Calculated properties

Calculations on Sr6MnO8 (Fm-3m) with r2SCAN + SOC yield a magnetocrystalline anisotropy constant of -0.0023 MJ/m³ and a MAE of -0.0036 meV per magnetic atom.

With HSE06, we obtain for Cs6HCl2F3 (C2/m) a calculated band gap E_g of 4.46 eV.

Calculations on BaAgO2 (Cmcm) with r2SCAN yield a NN Ag–O separation of 2.09 Å and a NN Ba–O separation of 2.60 Å.

Calculations on Y2Pt8As (Amm2) with r2SCAN yield a Fermi-level DOS projected onto Y 4d orbitals (per eV per Y atom) of 0.30, a Fermi-level DOS projected onto Pt 5d orbitals (per eV per Pt atom) of 0.33, a Fermi-level DOS projected onto As 4s orbitals (per eV per As atom) of 0.047 and a Fermi-level DOS projected onto As 4p orbitals (per eV per As atom) of 0.25.

With r2SCAN + SOC, we obtain for FrPH4 (Cmcm) a r2SCAN E_g w/ SOC of 2.78 eV.

With r2SCAN, we obtain for Na3YbF7 (Cm) a μ_0M of 0.15 T and a spin polarisation P(E_F) of -99 %.

Calculations on Ce3NiS6 (Cmc21) with r2SCAN yield an electric field gradient V_zz at Ni of -5.27 ×10²¹ V/m², a quadrupole asymmetry parameter for nickel of 0.38, a Ni NQCC (absolute value) of 20.6 MHz and a highest Ni NQR frequency of 10.6 MHz.

With r2SCAN, we obtain for V4MoRh5 (P4/mmm) an average Bader volume of V of 9.8 Å^3, an average Bader volume of Mo of 13.6 Å^3 and an average Bader volume of Rh of 16.9 Å^3.

With r2SCAN, we obtain for SrNi3As2 (C2/m) an intraband plasma frequency of 2.85 eV, a Fermi-surface rms average of v_F of 2.57 ×10⁵ m/s, a λ × ρ_0 of 17.4 ×10⁻¹⁶ Ω m², a min. plasma freq. of 2.11 eV, a largest principal plasma frequency of 3.65 eV and a product of resistivity and electron mean free path along the most favourable axis of 12.2 ×10⁻¹⁶ Ω m².

Calculations on SrSc2Ga4 (Immm) with r2SCAN yield an unscreened Drude plasma frequency ħω_p of 2.98 eV, a minimum unscreened plasma energy over polarizations of 2.02 eV, a lowest-energy plasmon of 13.28 eV, a fraction of incident sunlight absorbed by an opaque specimen of 50 %, a visible transmittance T_vis at a film thickness of 10 nm of 36 % and a width of the hyperbolic frequency range of 0.00 eV.

Calculations on LaNi4Ge (Cmmm) with r2SCAN (remark: metallic, and in good metals electrons carry most of the heat) yield an electron thermal conductivity k_e at room temperature (WF law) of 27 W/m·K, a Pugh ratio (K/G) of 2.66, a longitudinal wave speed c_L of 5.03 km/s, a shear sound velocity of 2.52 km/s, a mean sound speed of 2.83 km/s, a Debye temperature of 345 K and a minimum phonon thermal conductivity of 0.94 W/m·K.

With r2SCAN+U, we obtain for Mg14NiFeO16 (Pmmm) a C44 of 139 GPa, a C55 of 139 GPa and a C66 of 141 GPa.